DFT results

[PBE0-D3(BJ)//ωB97X-D3(BJ)] the gas-phase ion-pair formation e⁻ + PbI4 → PbI3⁺ (rearranged) + I⁻ + e⁻ (remark: not checked against measurements): minimum energy thermochemically required for the reaction at 0 K = 6.40 eV